DFT results

[DFT (PBEsol)] BaSrHf2O6 (space group P4/mmm, tetragonal), +0.5% (110) biaxial strain: (110) out-of-plane strain = -0.336 %
[optB88-vdW] monoclinic HfO2: energy difference ΔE with respect to the Pca21 phase = -12.62 meV/atom
[DFT (r2SCAN)] TaSi4CGe4 (space group Imm2, orthorhombic): ΔEf = 0.23 eV/atom
[DFT (PBEsol)] V3Hf2Ta3C8 (space group Pm, monoclinic): N(E) within ~0.4 eV of EF = 0.451 states/eV per atom
[optB88-vdW] InGa2Bi3 (space group P3m1, trigonal): volume per atom = 36.1 Å^3/atom
[rVV10] CaSe2 (space group I4/mmm, tetragonal) (remark: without LO-TO splitting): top zone-centre optical mode = 235 cm^-1
[SevenNet-0 (machine-learned potential)] Zr3NbC4 (space group R-3m, rhombohedral): volume per atom = 12.7 Å^3/atom
[PET-OMat-S (machine-learned potential)] ZrSiC2 (space group P3m1, trigonal): second-order elastic constant C44 = 14.97 GPa, ν_VRH = 0.360
[GLLB-SC] CaZn3S4 (space group P3m1, trigonal): reciprocal of the direction-averaged inverse hole effective mass = 0.721 mₑ
[vdW-DF-C09] InGaTe2 (space group I222, orthorhombic), -4.5% (001) biaxial strain: volume per atom = 28.2 Å^3/atom
[DFT (PBEsol)] Zn2HgTe3 (space group I-4m2, tetragonal): theoretical density = 6.577 g/cm³, average nearest-neighbor distance = 2.666 Å, a-axis lattice constant = 4.387 Å, unit cell dimension c = 18.74 Å, mean distance between the zinc site and the 4 closest atoms = 2.642 Å
[DFT (r2SCAN)] Mo2SSe3 (space group P3m1, trigonal), uniaxial [0001] strain of +3.6%, laterally clamped: CBM effective mass = 0.70 mₑ